First-principles data

| compound | case | functional | remark | binding energy (positive if bound) relative to interstitial F 5.1 Å into the GaN (Fermi level at the VBM of GaN) [eV] |
|---|---|---|---|---|
| N dangling bond (backed by three Ga) with added F near the interface of Al2O3 on GaN(0001) | 1.3 Å into the GaN from its (000-1) nitrogen-face interface with Al2O3 (interface 2) | r²SCAN | one site in one model; the site was built around H, so may be tight; a lower structure may be missing; not checked against measurements | 2.57 |